Calculated properties

RuTiSr2O6 [I4/m], +2.4% (001) biaxial strain | HSE06 | net moment: 0.20 μB/atom